Calculated properties

| Formula | Symmetry | Case | Theory | Remark | Result |
|---|---|---|---|---|---|
| Hf0.5Zr0.5O2:Ce (Pca2₁, Ce on 3.12% of cation sites) | - | zero stress, single Zr16Hf15CeO64 SQS, single domain, axis 1 ∥ long axis, axis 3 ∥ P (fluorite reference) | r²SCAN+rVV10 | not checked against measurements | piezoelectric constant e33 -1.59 C/m²; piezoelectric constant e31 -1.61 C/m²; piezoelectric constant e32 -1.68 C/m²; piezoelectric constant e15 -0.23 C/m²; piezoelectric constant e24 0.68 C/m² |
| Ir(111), with a quarter layer of O in fcc hollows (2×2) | - | N atom (bonded to N) of intact adsorbed N2, coverage 0.98 per nm² | RPBE ΔSCF on r²SCAN+rVV10 geometries | - | core-level N 1s binding energy (from the Fermi level, calibrated to one measured line) 398.84 eV |
| MeOH adsorbed on bare monoclinic WO3(001) | - | undissociated, 0.92 molecules/nm² | rev-vdW-DF2//r²SCAN+rVV10 | - | adsorption energy (negative if bound) -1.19 eV |
| Pt2Al3 | P-3m1, No. 164 | aluminum atoms randomly occupying platinum lattice sites, Pt-site fraction 15%, overall site fraction 6.0/100 | GGA-PBEsol | - | density 8.66 g/cm³; volume change from the perfect crystal with as many sites (uncertain by 0.5 points or more) 1.7 % |